First-principles data

CdInAsTe (space group Pmn21) by HSE06 hybrid DFT => calculated band-gap energy 0.82 eV
Nb3Se8Cl4 (space group P-1, #2) by r²SCAN+rVV10 => average surface energy γ_avg of the Wulff particle 0.20 J/m², percentage of total facet area from the dominant form in the equilibrium morphology 39 %, flatness of the equilibrium crystal shape 1.51, elongation of the Wulff shape 1.61, sphericity (Wulff construction) 0.83, formation energy ΔE_f for a 5 nm crystallite -0.930 eV per atom
Al4SiC4 (space group Pnma, #62) by r2SCAN meta-GGA => ΔE_f -0.21 eV per atom
CdLaAsSe(101) surface (space group Pmmn, #59) by r²SCAN+rVV10 => surface formation energy 0.78 J/m²
Ag32AsO16N15S8 (space group P1, #1) by r²SCANh => ΔE_f -0.04 eV per atom
HgRh2Mn (space group P21/m, #11) by r2SCAN meta-GGA => V/N 15.7 Å3/atom
FeYBa2O5 (space group P21/c, #14) by r²SCAN+U => maximum local magnetic moment 3.72 μ_B, magnetic polarization J 0.00 T, lowest energy among non-FM spin configurations, referenced to FM -3 meV per magnetic atom
NiAs-type manganese arsenide by r2SCAN meta-GGA => rigidity modulus 45 GPa, E 111 GPa
Ga2Th2NaGe2N2 (space group P-3m1, #164) by r²SCAN+rVV10 => ΔE_f -0.97 eV per atom
Pd6Mn2B (space group Fm-3m, #225), neutral Mn-site vacancy (V(Mn)) by r2SCAN meta-GGA => total magnetic moment difference (cell with one vacancy minus perfect cell) -5.64 μ_B
ordered NiGe0.5Si0.5 (space group Pmn21, #31) by DFT-LDA => V/N 12.1 Å3/atom
Cs2GeAs2 (space group Ibam, #72) by r2SCAN meta-GGA => magnetic moment per atom 0.00 μB per atom
MgZnO2 (space group Fd-3m) by G0W0@r²SCAN (with r²SCAN's spin-orbit coupling added) => calculated minimum direct band gap (G0W0+SOC) 5.51 eV, calculated G0W0+SOC direct–fundamental gap difference 0.13 eV
OsGaAl (space group Fdd2) by r2SCAN meta-GGA => ρ_calc 11.41 g/cm^3, energy relative to competing phases 20 meV per atom, E_coh per atom 5.28 eV per atom
Pb2K2O3(301) surface (space group I213, #199), against: GaAs by band alignment (HSE06, as a correction to r²SCAN+rVV10) (remark: from the mean of two faces 0.3 eV apart; about 1.0 eV more on a face of like energy) => HSE06 valence band offset (hole barrier) from GaAs at the most stable surface -2.01 eV, HSE06 limiting barrier height for carriers from GaAs -2.01 eV
ordered Ba0.5Sr0.5HfO3 (space group P4/mmm, #123) by r2SCAN meta-GGA => V/N 14.3 Å3/atom